{"compound": "Nb3Ta2N5", "space_group": "Cm", "system": "(001) biaxial strain, ε = -1%", "method": "PBE", "V/N [Å³ per atom]": 11}
{"compound": "TiZrS4", "space_group": "P-6m2", "method": "rev-vdW-DF2", "remark": "doubtful", "DOS within ~0.2 eV of EF [states/eV per atom]": 0.273}
{"compound": "WHfO5", "space_group": "Pmn2_1", "system": "(100) biaxial strain, ε = +2%", "method": "PBE", "calculated band-gap energy [eV]": 1.1}
{"compound": "NaPS3", "space_group": "C2/m", "method": "PBE", "average electron effective mass [m_0]": 1.68}